compound	symmetry	case	method	remark	result	lab value
In₅ScN₆	P31m, #157	-	LDA	-	harmonic mean of the directional hole effective masses 0.388 m0	-
calcite CaCO3	R-3c	-0.8% biaxial strain in the (0001) plane	PBE	-	harmonic mean of the directional hole effective masses 2.442 m0	-
HgZnS₂	P3m1, #156	-	r2SCAN+D3(BJ)	-	harmonic mean of the directional hole effective masses 0.316 m0	-
MgCdSn₂O₆	R3, #146	(0001) in-plane biaxial strain of -1%	PBE	-	harmonic mean of the directional hole effective masses 2.120 m0	-
BiAl₃O₆	Cm, #8	-	PBE	-	harmonic mean of the directional hole effective masses 2.262 m0	-
GeSi₅N₈	I4̄, #82	-	PBEsol	doubtful	harmonic mean of the directional hole effective masses 1.379 m0	-
YSc₂InN₄	R3m, #160	(0001) biaxial strain, ε∥ = -3.6%, ε⊥ = 0	PBEsol	-	harmonic mean of the directional hole effective masses 0.395 m0; strain energy 52.89 meV per atom; average in-plane stress (tensile positive) -20.41 GPa	-
SnGe₄STe₄	R3m, #160	(112̄0) biaxial strain, ε∥ = +1.5%, ε⊥ = 0	rev-vdW-DF2	doubtful	harmonic mean of the directional hole effective masses 0.237 m0	-
CdIn₂Se₂Te₂	C2, #5	under uniaxial strain of -1.5% in the [100] direction	PBEsol+D3(BJ)	-	harmonic mean of the directional hole effective masses 0.116 m0; strain energy 1.325 meV per atom; axial stress under uniaxial loading (tensile positive) -0.955 GPa	-
Zn2InAl3O8	R-3m	-	r²SCAN	-	harmonic mean of the directional hole effective masses 1.764 m0	-
GaP	-	-	WC	-	harmonic mean of the directional hole effective masses 0.204 m0	hole mass 0.6 m_e (cubic)
Hg₂ZnTe₃	C2, #5	-	revPBE	doubtful	harmonic mean of the directional hole effective masses 0.429 m0	-